the ordered Ge0.5Si0.5O2(010) surface in Cmmm, no. 65 (6.1-Å-thick slab) was studied in PBE0@PBE, where its calculated lowest direct band-gap energy E_dir equals 5.147 eV. Within PET-OMat-S (machine-learned potential), hafnium zirconium tungsten carbide (Hf2Zr2WC5) in R-3m, no. 166 is found to have a C44 of 190.2 GPa and a Poisson's ratio (Voigt–Reuss–Hill average) of 0.212. Within DFT-PBEsol, the (11-20) facet of calcium copper phosphide (CaCuP) in P63/mmc, no. 194 (8.0-Å-thick slab) is found to have an E_surf of 1.24 J/m². Pb replacing In (Pb_In) (site 1 of 2) in yttrium scandium indium nitride (YScIn2N4) in Cm, no. 8 (25% Pb doping) was studied in DFT-r2SCAN, where its unit cell dimension a equals 11.12 Å, its b equals 3.361 Å, its cell parameter along the c axis equals 5.782 Å, its average of the 6 shortest interatomic distances from the doping site equals 2.468 Å and its volume change per atom equals 3.408 %. Na2In3Pb3 intermetallic in Pmmm, no. 47 was studied in PET-OMat-S (machine-learned potential), where its formation energy equals -0.11 eV per atom. Within WC, a two-dimensional crystal of platinum sulfide (PtS2) is found to have an E_vac − E_VBM of 6.36 eV. A two-dimensional crystal of ordered InSe0.5S0.5 in P63mc, no. 186 (3 ML) was studied in LAK (remark: doubtful), where its electron affinity (EA) equals 4.64 eV. A two-dimensional crystal of CGe2O2 in I-4m2, no. 119 (2 ML) was studied in PBEsol+D3(BJ), where its electron effective mass m* equals 0.31 m_0.